crystal	space group	system	theory	remark	result
ordered Zr0.5Ti0.5N	P4/mmm	(1 1 0) surface, t_film = 4.4 Å	DFT (PBE)	doubtful: it includes the strain energy of another functional's geometry	γ_surf 1.23 J m-2
Janus SnSSe	-	free-standing 2D crystal, 4L	PBE+D3(BJ)	-	avg. NN distance rNN 2.639 Å; thickness t measured between outermost atomic centres 20.88 Å; average spacing between adjacent layers 5.933 Å
Ba2SrZr2Nb2O12	R-3m	-	SevenNet-l3i5 (machine-learned potential)	-	Voigt–Reuss–Hill shear modulus 90.22 GPa; Hill Young's modulus EH 228.1 GPa; stiffness matrix element C11 275.1 GPa; stiffness matrix element C12 97.32 GPa; stiffness matrix element C13 113.0 GPa; stiffness matrix element C33 254.6 GPa
GeSi2C2Sn	P3m1	In_Si defect (site 2 of 4), 1 of 12 replaced	DFT (PBEsol)	-	unit-cell edge length a 3.479 Å; length of lattice vector c 17.82 Å; mean dopant–nearest-neighbour distance 2.185 Å; volume change per atom 1.206 %
ScGaAlN3	Imm2	(0 1 0) surface, t_film = 8.8 Å	optB88-vdW	-	IP 4.68 eV
TiFeB2	Pmn2_1	(1 0 0) surface, t_film = 9.1 Å	DFT (r2SCAN)	not the ground state	net magnetization 0.37 μB/atom
PtNi5	C2/m	-	SevenNet-l3i5 (machine-learned potential)	-	Voigt–Reuss–Hill shear modulus 68.88 GPa; Hill Young's modulus EH 186.2 GPa; Voigt-Reuss-Hill Poisson ratio ν_VRH 0.352; longitudinal acoustic velocity (polycrystalline average) 5.139 km/s; vt (polycrystal) 2.456 km/s; ΘD (elastic) 360.8 K
C54 TiSi2	Fddd	(0 0 1) surface, t_film = 10.7 Å	RPBE	-	electronic density of states near the Fermi level (within about 0.2 eV) 0.584 states/eV per atom
Cu	Fm-3m	-	AM05	-	electronic density of states near the Fermi level (within about 0.4 eV) 0.319 states/eV per atom
cubic CsCdCl3	Pm-3m	-	DFT (PBEsol)	-	longitudinal acoustic velocity (polycrystalline average) 3.735 km/s; vt (polycrystal) 1.986 km/s; ΘD (elastic) 216.9 K
beta-Y2Si2O7	C2/m	(1 1 0) surface, t_film = 16.3 Å	DFT (PBEsol)	-	calculated minimum direct band gap 4.210 eV
WN2	P6_3/mmc	(11-20) surface, t_film = 4.4 Å	PET-OMat-S (machine-learned potential)	-	γ_surf 3.18 J m-2
Ta2Se	P4/nmm	(1 0 0) surface, t_film = 6.7 Å	DFT (PBE)	-	avg. NN distance rNN 2.645 Å; film thickness t from the outermost nuclear positions 5.324 Å; shortest interatomic distance d_min 2.604 Å
PtCuAl4	Cmme	(110) surface, 4.4 Å film	DFT (PBEsol)	-	WF 4.45 eV
Zr4CN3	C2/m	-	DFT (r2SCAN)	-	electronic density of states near the Fermi level (within about 0.2 eV) 0.263 states/eV per atom
ZnI2O6	P3	neutral I vacancy (site 2 of 2), 27-atom cell	PBE+D3(BJ)	-	total spin magnetic moment of the cell 1 μB; largest single-site spin moment (m_max) 0.094 μB